Calculated properties

compound  system  method  remark  minimum Se–S interatomic distance in charge state +2 [Å]  off-centre displacement of the Se atom at charge +2 [Å]  minimum Se–Sb interatomic distance in charge state -2 [Å]  off-centre displacement of the Se atom at charge -2 [Å]  minimum Se–Sb interatomic distance in charge state -3 [Å]  off-centre displacement of the Se atom at charge -3 [Å]
stibnite diantimony trisulfide  Se substitutional on S, at the 4c position, 3 × Sb at ⟨d⟩ = 2.75 Å  HSE06  this charge state isn't settled  2.24  0.51  2.66  0.08  2.62  0.13